| Formula | Symmetry | Theory | Longest center-to-vertex distance in the Pb coordination polyhedron [Å] |
|---|---|---|---|
| PbO2 (lead dioxide) | #62 | r²SCAN | 2.315 |